Calculated properties

ErSCl [Pmmn] was studied in HSE06 hybrid DFT (remark: 4f levels left out), where its calculated smallest direct gap equals 3.86 eV.
Ni₃Ga₅Ge [P3m1] was studied in r2SCAN meta-GGA, where its bulk modulus B_0 equals 124 GPa.
AuS [P21/c] (temperature: 600, bands: hse06, carriers: holes, doping: 19) was studied in AMSET without the carriers' screening of phonons (r²SCAN's bands fitted to HSE06's, with spin-orbit coupling), where its 1/τ_POP (holes, pure crystal, 600 K) equals 23.2 per ps and its S (AMSET, p = 10¹⁹ cm⁻³, T = 600 K) equals 476 μV K⁻¹.
Within G0W0@r²SCAN (with r²SCAN's spin-orbit coupling added), Al₂GeO₅ [Pnnm] is found to have a calculated G0W0+SOC direct band gap of 7.18 eV and a calculated G₀W₀+SOC gap difference E_g(direct) − E_g(fundamental) of 0.00 eV.